Simulation summary

r2SCAN shifted to the HSE06 gap predicts that TiSi2-type RuAl2 has a refractive index n (λ → ∞) of 4.21, a high-frequency relative permittivity of 17.7, a real part of the complex refractive index at 589 nm of 5.72, a double refraction at long wavelengths of 0.400, a refractive-index anisotropy at 589 nm of 1.306 and a direct absorption onset at α = 1 μm⁻¹ of 1.74 eV.